tetragonal tungsten titanium oxide (WTiO$_4$) [I$\bar{4}$m2], (100) face, 7.8 Å film
functional: WC
work function: 3.79 eV

trigonal intermetallic AuCu$_3$Sn$_4$ (10$\bar{1}$0) [P$\bar{3}$m1], 11.0 Å film
functional: PBE
work function: 4.31 eV

TiPtSi2 [Pmn21], (100) surface, 6.0 Å film
functional: PBE
work function: 4.57 eV

cubic Co (001) [Fm$\bar{3}$m], 19.0 Å film
functional: PBEsol
work function: 4.80 eV
measured: Co (fcc, Fm-3m): work function 5 eV

Zn, (0001) thin film, about 7 Å thick, with Al for the outermost Zn
functional: MS2
work function: 3.60 eV

C54 TiGe$_2$ (100), 3.7 Å film
functional: r2SCAN+D3(BJ)-ATM
work function: 4.10 eV

intermetallic CoFe, (110) thin film, about 12 Å thick
functional: PBE
work function: 4.84 eV

rhombohedral hafnium niobium carbide (HfNbC$_2$) [R$\bar{3}$m], (10$\bar{1}$0) face, 4.6 Å film
functional: PBEsol
work function: 4.22 eV